Computed values

* In2Al2SbAs3 (P-4m2), +0.75% uniaxial strain along [001]: r²SCAN (remark: without LO-TO splitting) highest phonon wavenumber at q = 0 (without LO–TO splitting) 355 cm-1
* ZrSSe (P3m1): PBE0 calculated band gap Eg 1.99 eV; vs experimental value: ZrSSe (P-3m1): band gap 1.46 eV (single crystal, n-type, approximate)
* CuAl2-type Ta2Ni, -1.5% (001) biaxial strain: BEEF-vdW density of electronic states g(E) within roughly 0.2 eV on either side of the Fermi level 1.054 states/eV per atom, elastic strain energy 9.777 meV/atom, average in-plane normal stress (+ tensile, − compressive) -6.440 GPa
* ordered Hg0.75Zn0.25S0.75Te0.25 (R3m): r2SCAN+rVV10 (remark: doubtful: the gap is so narrow that the bands may be inverted) electron effective mass m* 0.03 m_0
* LiGaF4 (Cmmm): r²SCAN calculated Eg (direct) 6.486 eV
* SnSi2 (I-4m2): r²SCAN mean atomic volume 24.6 Å³/atom
* Rb2InScS4 (P2/m): r²SCAN ρ 3.817 g/cm3, average nearest-neighbor distance ⟨dNN⟩ 2.797 Å, cell parameter a 6.783 Å, unit-cell parameter b 3.876 Å, unit-cell parameter c 7.934 Å, angle β between the conventional lattice vectors a and c 106.8 °
* ScZr2Zn6 (P6/mmm): GGA-PBEsol E_form -0.34 eV per atom
* Ag3CuAl4 (P4/mmm): MACE-MPA-0 (machine-learned potential) mean atomic volume 15.9 Å³/atom
* Y3PS2 (Immm): DFT-LDA mean atomic volume 20.3 Å³/atom
* Cs2CdSnBr6 (Fm-3m): PET-OMat-S (machine-learned potential) mean atomic volume 38.3 Å³/atom
* Ag2SnSTe2 (Cmc21): HISS calculated Eg (direct) 0.938 eV